DFT results

compound	system	functional	remark	E_CBM - E(0/+1) [eV]	E_CBM - E(−1/0) [eV]	E(0/+1) - E_VBM [eV]	E(−1/0) - E_VBM [eV]
N on O's site in amorphous In-Ga-Zn oxide (In:Ga:Zn = 3:1:1)	at an O site originally bonded to Ga at 2.00 Å, In at 2.19 Å, In at 2.32 Å, In at 2.34 Å	HSE06	a learned potential made the glass; not checked against measurements, and a related check on crystals missed; a single hole may be bound too weakly; one site in one model	0.67	0.89	1.72	1.50